DFT results

| Compound | Functional | Remark | Result |
|---|---|---|---|
| YN(100) grown on cubic ZnS(100) | r2SCAN+rVV10 with HSE06 band edges | - | valence-band edge of the film above that of the substrate 0.89 eV; conduction-band edge of the film above that of the substrate -1.45 eV |
| ZnSe(110) contacted by LaBi(100) | r2SCAN+rVV10 with HSE06 band edges | this method failed a lab check: a barrier's change between two metals on one substrate | electron barrier height 0.73 eV; hole barrier height 1.61 eV |
| InOF(101) grown on RbMnF₃(110) | r2SCAN+rVV10 with HSE06 band edges | - | valence-band edge of the film above that of the substrate -1.67 eV; conduction-band edge of the film above that of the substrate -4.01 eV |
| NiSi₃P₄(102) grown on c-BN(110) | r2SCAN+rVV10 with HSE06 band edges | - | valence-band edge of the film above that of the substrate 2.75 eV; conduction-band edge of the film above that of the substrate -2.13 eV |
| Pm-3m ZrRh3(111) on P63/mmc MoS2(0001) | r2SCAN+rVV10 with HSE06 band edges | this method failed a lab check: a barrier's change between two metals on one substrate | electron barrier height 0.51 eV; hole barrier height 0.93 eV |
| Ni₃N(101̄1)/AlSb(110) interface | r2SCAN+rVV10 | this method failed a lab check: work of separation | work per unit area to separate the interface into two free surfaces 2.83 J/m2 |
| amorphous Sr0.6Hf0.4O1.4 on GaN | r2SCAN with hybrid band edges | a learned potential made the glass | valence-band edge of the semiconductor above that of the insulator 0.689 eV |
| Ni₃Sn₄/ZnO(101̄0) metal-semiconductor junction | r2SCAN with HSE06 band edges | this method failed its lab check | electron barrier height 0.08 eV; hole barrier height 2.41 eV |
| RbGeI₃(100) contacted by Cu(100) | r2SCAN+rVV10 with HSE06 band edges | this method failed a lab check: a barrier's change between two metals on one substrate | electron barrier height 0.34 eV; hole barrier height 0.02 eV |
| Sr₃P₂O₈(0001) grown on BeAl₂O₄(100) | r2SCAN+rVV10 with HSE06 band edges | - | valence-band edge of the film above that of the substrate -0.04 eV; conduction-band edge of the film above that of the substrate -0.92 eV |
| ScSn₂/AlGaAs₂(001) metal-semiconductor junction | r2SCAN with HSE06 band edges | this method failed its lab check | electron barrier height 0.41 eV; hole barrier height 1.33 eV |
| Nb₃Os/c-BN(110) metal-semiconductor junction | DFT-r2SCAN | - | specific interfacial energy 3.78 J/m2 |